Task: estimate the ωB97M-V/SMD//B3LYP-D4 result for the transition state in the aqueous cleavage of the B-F bond of [BF3-F]⁻ by OH⁻ (3 further explicit waters, etchant at 1 mol/L, direct path with no adduct; at this point: B-O forms, B-F breaks and H transfer) (remark: continuum solvation is poor at so high a charge).
Answer: WBI of the B–F bond to the leaving group 0.17, q_IAO(central B) 1.12 e, IAO charge q(F) of the leaving atom -0.78 e and Wiberg bond order of the B–O bond being formed 0.21

Q: What does ωB97M-V/SMD//B3LYP-D4 give for the first transition state in the aqueous cleavage of the B-F bond of [B(OH)2F-F]⁻ by OH⁻ (3 further explicit waters, etchant at 1 mol/L, dissociative path; at this point: B-F breaks) (remark: continuum solvation is poor at so high a charge)?
A: The WBI of the B–F bond to the leaving group is 0.27, the q_IAO(central B) is 0.92 e and the IAO charge q(F) of the leaving atom is -0.64 e.